Computed values

amorphous InGaZnO4 (cooled at 270 K/ps), In atom (bonded to 5 O; 3.21 Å from the defect) at interstitial H (charge +1; as a hydroxyl; nearest metals Zn at 2.3 Å, Zn at 2.4 Å, Ga at 2.5 Å, Ga at 2.8 Å and In at 3.2 Å)
functional: r²SCAN
remark: such values missed their lab check, which had only other elements; a learned potential made the glass
¹¹⁵In NMR quadrupolar coupling parameter C_Q: 367 MHz
asymmetry parameter η of the electric field gradient tensor: 0.20